DFT results

1. monoclinic MnSO4 (C2/c, no. 15): WC (remark: not the ground state) maximum atom-resolved spin moment 4.405 Bohr magnetons [measured: MnSO4 (orthorhombic, Cmcm): ordered moment 4.8 μB (for Mn, 4.2 K)]
2. NpBr4 (I41/amd): sX-LDA maximum atom-resolved spin moment 3.494 Bohr magnetons
3. rhombohedral Mg3ZnV2O8 (R-3m, no. 166): TASK maximum atom-resolved spin moment 1.111 Bohr magnetons
4. trigonal Cs2MoI6 (P-3m1, no. 164): M06-SX maximum atom-resolved spin moment 1.830 Bohr magnetons